Simulation summary

At the MACE-MPA-0 (machine-learned potential) level, AlInGa2O6 (Cm, monoclinic) (remark: without LO-TO splitting) shows a highest Γ-point phonon frequency of 723 cm^-1.
According to SevenNet-0 (machine-learned potential), In2GeSiO7 (Cm, monoclinic) (remark: without LO-TO splitting) has a highest Γ-point phonon frequency of 1033 cm^-1.
According to DFT-PBE, MgZn3S2Se2 (P3m1, trigonal) (-2.25% [0001] uniaxial strain) (remark: without LO-TO splitting) has a highest Γ-point phonon frequency of 373 cm^-1.
According to DFT-r2SCAN, Ga2Al2GeO8 (C2/m) (remark: without LO-TO splitting) has a highest Γ-point phonon frequency of 888 cm^-1.
According to DFT-PBE, cubic zirconium nitride (remark: without LO-TO splitting) has a highest Γ-point phonon frequency of 477 cm^-1.
According to DFT-PBE, In2GaAlSb4 (P3m1) (remark: without LO-TO splitting) has a highest Γ-point phonon frequency of 298 cm^-1.
According to PBE+D3(BJ), WMoS4 (P-6m2, hexagonal) (under 4 GPa pressure) (remark: without LO-TO splitting) has a highest Γ-point phonon frequency of 477 cm^-1.
At the PET-OMat-S (machine-learned potential) level, Cd2Ta3 (P4/mbm) (remark: without LO-TO splitting) shows a highest Γ-point phonon frequency of 258 cm^-1.